Simulation summary

According to DFT (PBE), TaAu (Pm-3m) (remark: doubtful: it includes the strain energy of another functional's geometry) has a ΔE_mix vs. Im-3m Ta and Im-3m Au of 177.2 meV per atom.